Calculated properties

## amorphous 2:1:1 indium-gallium-zinc oxide, O atom (bonded to 2 In and 2 Ga; 3.39 Å from the defect) at an O vacancy holding one H (charge +1; as H on metal; the missing O was bonded to 1 In, 1 Ga and 1 Zn; nearest metals Zn at 1.7 Å, In at 2.1 Å, Ga at 2.5 Å, Ga at 3.0 Å and Zn at 3.6 Å)
LAK on r²SCAN geometries results
remark: such values missed their lab check; a learned potential made the glass; includes a lasting rearrangement of the glass
quadrupole coupling C_Q of ¹⁷O: -2.79 MHz